DFT results

DFT-r2SCAN gives CaLu2UN4 (No. 139) a mass density of 10.24 g/cm3, a cohesive energy of 6.19 eV atom⁻¹ and a N(EF) of 0.37 per eV per atom.
DFT-PBE predicts that Ge3Sb4O12 (No. 146) has a mass density of 2.64 g/cm3, an energy above the lowest-energy combination of other phases of 66 meV/atom and a cohesive energy of 4.52 eV atom⁻¹.
r2SCAN+U predicts that nickel(III) phosphate (NiPO4) (No. 63) has a mass density of 4.04 g/cm3, an energy above the lowest-energy combination of other phases of 118 meV/atom and a N(EF) of 0.40 per eV per atom.
DFT-r2SCAN gives LaPdP (No. 194) a mass density of 7.24 g/cm3, a cohesive energy of 5.25 eV atom⁻¹ and a N(EF) of 0.16 per eV per atom.